[the study of adsorption in the RPA (on RPBE's orbitals and r²SCAN+rVV10's structures)] wurtzite CdTe(11-20) slab, sites: 1: ΔE_ads of CO at the RPA level = -0.14 eV
[RPA, on RPBE's structures] MgZr2N in R-3m, (0001) surface: ΔE_ads of CO at the RPA level = -2.30 eV
[RPA, on RPBE's structures] monoclinic N₃OTi₈(11-1) slab in C2/m, monoclinic: ΔE_ads of CO at the RPA level = -2.34 eV
[RPA, on RPBE's structures] tetragonal N₄TaTi₄(001) slab in I4/m, tetragonal: ΔE_ads of CO at the RPA level = -2.42 eV
[RPA, on RPBE's structures] ZrTaN in P4/nmm, (001) surface: ΔE_ads of CO at the RPA level = -0.50 eV
[RPA, on RPBE's structures] monoclinic GaPd₂Sb(100) slab in P2₁/c, monoclinic: ΔE_ads of CO at the RPA level = -0.40 eV
[RPA, on RPBE's structures] Hf2Mo2C3 in R-3m, (0001) surface, sites: 2: ΔE_ads of CO at the RPA level = -1.79 eV
[RPA, on RPBE's structures] Co in Fm-3m, (111) surface, sites: 2: ΔE_ads of CO at the RPA level = -0.87 eV
[RPA, on RPBE's structures] C49-Si₂Ti(131) slab, sites: 2: ΔE_ads of CO at the RPA level = -1.01 eV
[RPA, on RPBE's structures] cubic AlGePt(111) slab in F-43m, cubic: ΔE_ads of CO at the RPA level = -0.47 eV
[RPA, on RPBE's structures] rhombohedral C₂Ta₃(0001) slab in R-3m, rhombohedral, sites: 2: ΔE_ads of CO at the RPA level = -2.34 eV
[RPA, on RPBE's structures] orthorhombic AgHgSr₂(001) slab in Amm2, orthorhombic (remark: relaxed again to a volume 11% larger than its try's): ΔE_ads of CO at the RPA level = -0.15 eV
[RPA, on RPBE's structures] tetragonal GaNdSb₂(001) slab in I-42d, tetragonal, sites: 1: ΔE_ads of CO at the RPA level = -1.06 eV
[RPA, on RPBE's structures] tetragonal Hf₂N(111) slab in P4₂/mnm, tetragonal: ΔE_ads of CO at the RPA level = -3.52 eV
[RPA, on RPBE's structures] orthorhombic Ag₃BaCd₂(001) slab in Cmmm, orthorhombic, sites: 2 (remark: relaxed again to a volume 9% larger than its try's): ΔE_ads of CO at the RPA level = -0.13 eV
[RPA, on RPBE's structures] orthorhombic Ni₃Sc₄Si(001) slab in Pmm2, orthorhombic: ΔE_ads of CO at the RPA level = -1.64 eV
[RPA, on RPBE's structures] rhombohedral HfN₂Y(10-14) slab in R-3m, rhombohedral: ΔE_ads of CO at the RPA level = -0.36 eV
[RPA, on RPBE's structures] orthorhombic SnYZr₂(010) slab in Cmcm, orthorhombic: ΔE_ads of CO at the RPA level = -0.63 eV
[RPA, on RPBE's structures] hexagonal B₄Ti₃Zn(0001) slab in P-6m2, hexagonal, sites: 2: ΔE_ads of CO at the RPA level = -2.58 eV
[the study of adsorption in the RPA (on RPBE's orbitals and r²SCAN+rVV10's structures)] monoclinic S₃Zr(001) slab in P2₁/m, monoclinic, sites: 1: ΔE_ads of CO at the RPA level = -0.10 eV
[RPA, on RPBE's structures] orthorhombic Dy₂Si₄Th(001) slab in Immm, orthorhombic, sites: 2: ΔE_ads of CO at the RPA level = -0.74 eV
[RPA, on RPBE's structures] tetragonal BePt₂V(001) slab in P4/mmm, tetragonal, sites: 2: ΔE_ads of CO at the RPA level = -0.48 eV
[RPA, on RPBE's structures] rhombohedral Al₂Mg₂Ni₇Pr(10-14) slab in R-3m, rhombohedral: ΔE_ads of CO at the RPA level = -1.44 eV
[RPA, on RPBE's structures] orthorhombic AlTa(111) slab in Cmmm, orthorhombic, sites: 2: ΔE_ads of CO at the RPA level = -1.31 eV
[RPA, on RPBE's structures] hexagonal Ir₂Mg(0001) slab in P6₃/mmc, hexagonal: ΔE_ads of CO at the RPA level = -2.05 eV
[RPA, on RPBE's structures] ScMgB in P-3m1, (0001) surface: ΔE_ads of CO at the RPA level = -2.16 eV
[RPA, on RPBE's structures] rock-salt HfC in Fm-3m, (100) surface: ΔE_ads of CO at the RPA level = -0.66 eV
[RPA, on RPBE's structures] trigonal C₃TiZr₂(11-22) slab in P-3m1, trigonal: ΔE_ads of CO at the RPA level = -3.07 eV
[RPA, on RPBE's structures] rhombohedral AuGa₄Pd₃(10-11) slab in R3, rhombohedral: ΔE_ads of CO at the RPA level = -0.64 eV
[RPA, on RPBE's structures] cubic AlNiSi(111) slab in F-43m, cubic: ΔE_ads of CO at the RPA level = -1.12 eV
[RPA, on RPBE's structures] orthorhombic CCoHo₂(001) slab in Immm, orthorhombic: ΔE_ads of CO at the RPA level = -2.42 eV
[RPA, on RPBE's structures] orthorhombic Ir₂La₂Ni(112) slab in Immm, orthorhombic: ΔE_ads of CO at the RPA level = -2.47 eV